r²SCAN gives the (11-20) hexagonal BaYZn<sub>3</sub>GaO<sub>7</sub> surface (P6<sub>3</sub>mc, No. 186) (terminated by a half layer of Zn<sub>2</sub>O<sub>4</sub>, with BaYZnGaO<sub>3</sub> beneath) a surface energy of 1.22 J/m2.
r²SCAN predicts that the Bi$_{2}$BaF$_{8}$(100) surface (C2/m, No. 12) (top layer 2 F, then F) has a surface energy of 0.43 J/m2.
r²SCAN gives the (01-1) surface of BiMgO(AsO4) (P-1) (ending in O over O) a surface energy of 0.83 J/m2.
r²SCAN gives the MnSmSi$_{2}$(150) surface (Cmcm, No. 63) (top layer Mn, then 2 Si) a surface energy of 1.18 J/m2.
r²SCAN gives the α-CaB$_{2}$H$_{8}$(001) surface (Fddd, No. 70) (top layer 2 H, then BH$_{2}$) a surface energy of 0.21 J/m2.
r²SCAN gives the WGd$_{2}$O$_{6}$(120) surface (P2$_{1}$2$_{1}$2$_{1}$, No. 19) (top layer 2 O, then O) a surface energy of 0.98 J/m2.
r²SCAN gives the (100) surface of Sr2Ca3Ag2 (C2/m) (ending in half a plane of Ca over Ca and SrAg) a surface energy of 0.48 J/m2.
r²SCAN gives the Al$_{2}$Zn$_{9}$Y$_{3}$(011) surface (Immm, No. 71) (top layer a half layer of Zn, then Zn and YZnAl) a surface energy of 1.26 J/m2.
r²SCAN predicts that the GaScO$_{3}$(100) surface (C2/c, No. 15) (top layer Ga, then O) has a surface energy of 1.17 J/m2.
r²SCAN gives the (103) surface of EuRh2P2 (I4/mmm) (ending in Rh over P) a surface energy of 0.85 J/m2.
r²SCAN gives the ZnGeAsP(010) surface (Cc, No. 9) (top layer ZnGeAsP, then ZnGeAsP) a surface energy of 0.78 J/m2.
r2SCAN+rVV10 predicts that the ordered InSb$_{0.5}$P$_{0.5}$(112) surface (P$\bar{4}$m2, No. 115) (top layer In, then SbP) has a surface energy of 0.61 J/m2.
r²SCAN gives the Al$_{8}$Fe$_{3}$(10$\bar{1}$) surface (C2/c, No. 15) (top layer 2 Al, then Al) a surface energy of 1.56 J/m2.
r²SCAN gives the (110) surface of beta-HfMo2O8 (C2/c) (ending in O over half a plane of Mo, O, O, 2 O and MoO) a surface energy of 0.60 J/m2.
r2SCAN+rVV10 gives the CdHg$_{2}$MgS$_{4}$(001) surface (I$\bar{4}$2m, No. 121) (top layer a half layer of Hg, then 2 S) a surface energy of 0.35 J/m2.
r2SCAN+U+rVV10 predicts that the NiCsBr$_{3}$(11$\bar{2}$0) surface (P6$_{3}$/mmc, No. 194) (top layer Br, then CsNiBr) has a surface energy of 0.28 J/m2.
r²SCAN gives the Zr$_{6}$C$_{2}$O$_{3}$N(001) surface (C2/m, No. 12) (top layer a half layer of O, then 3 Zr) a surface energy of 1.35 J/m2.
r²SCAN predicts that the SnCaO$_{2}$S(100) surface (P4mm, No. 99) (top layer a half layer of SnOS, then CaO) has a surface energy of 1.05 J/m2.
r²SCAN predicts that the L21 InAu$_{2}$U(110) surface (top layer InAu2U, then InAu2U) has a surface energy of 1.12 J/m2.
r²SCAN predicts that the ScY(001) surface (Pmma, No. 51) (top layer Y, then Sc) has a surface energy of 1.15 J/m2.
r²SCAN predicts that the SnPdPr(10$\bar{1}$0) surface (P$\bar{6}$2m, No. 189) (top layer Pr, then Pd) has a surface energy of 1.20 J/m2.
r²SCAN predicts that the (010) surface of TiSn7O16 (Immm) (ending in 4 O over TiSn7O8) has a surface energy of 1.21 J/m2.
r²SCAN gives the Y$_{4}$C$_{3}$(110) surface (I$\bar{4}$3d, No. 220) (top layer a half layer of Y, then Y) a surface energy of 1.79 J/m2.
r²SCAN predicts that the Co$_{3}$C(100) surface (Pnma, No. 62) (top layer Co, then C) has a surface energy of 2.63 J/m2.
r²SCAN gives the (100) surface of fluorite-type PtGa2 (Fm-3m) (ending in half a plane of Ga over Pt) a surface energy of 1.36 J/m2.
r²SCAN predicts that the AgPd$_{2}$(103) surface (I4/mmm, No. 139) (top layer AgPd2, then AgPd2) has a surface energy of 1.33 J/m2.
r²SCAN gives the Mg$_{2}$BaGe$_{2}$(101) surface (I4/mmm, No. 139) (top layer a half layer of Ba, then Mg) a surface energy of 0.83 J/m2.
r2SCAN+U predicts that the VCaO$_{3}$(010) surface (P$\bar{1}$, No. 2) (top layer O, then Ca) has a surface energy of 0.98 J/m2.
r²SCAN predicts that the TaMg$_{2}$N$_{3}$(110) surface (C2/c, No. 15) (top layer MgN, then Mg) has a surface energy of 1.61 J/m2.
r²SCAN gives the (10-11) surface of hexagonal Sc3In (P63/mmc) (ending in 2 Sc over ScIn) a surface energy of 1.39 J/m2.
r²SCAN predicts that the (100) surface of SrRuO3 (Pnma) (ending in 2 O over Sr) has a surface energy of 1.34 J/m2.
r²SCAN gives the NiDyP(10$\bar{1}$4) surface (P6$_{3}$/mmc, No. 194) (top layer NiP, then 2 Dy) a surface energy of 1.46 J/m2.